First-principles data

HSE06 run on V5Ti, (110) thin film, film thickness ~14 Å, {211}-oriented with respect to the parent cubic axes, Cr in place of the outermost V finished: calculated VBM–CBM gap = 0.00 eV
PBEsol run on Ga2Al2AsSb3 (space group P3m1), neutral Ga-on-Al antisite (site 2 of 2), 32-atom cell, from the pure elements finished: E_f = 0.01 eV